Simulation summary

At the r2SCAN meta-GGA level, the hafnium zirconium titanium oxide HfZrTi2O8 in Pmmm shows a mean distance from Zr to its 6 nearest neighbours of 2.066 Å.